Formula & Symmetry & Case & Method & max. PKA displacement (E_PKA = 11.9 eV) [Å] & max. PKA displacement (E_PKA = 14.3 eV) [Å] & max. PKA displacement (E_PKA = 17.2 eV) [Å] & max. PKA displacement (E_PKA = 20.6 eV) [Å] & max. PKA displacement (E_PKA = 24.8 eV) [Å] & max. PKA displacement (E_PKA = 29.7 eV) [Å] \\
\hline
hexagonal GaN & #186 & N primary knock-on atom (PKA), wurtzite phase, primary knock-on atom with 4 Ga nearest neighbors, 192-atom simulation cell, T = 0 K, initial velocity along [-0.79 -0.21 1 -0.34], 40° from the vector to a nearest neighbor, aimed 1.2 Å wide of the Ga atom 1.5 Å ahead & r2SCAN molecular dynamics & 1.80 & 2.28 & 3.48 & 3.62 & 3.77 & 4.29 \\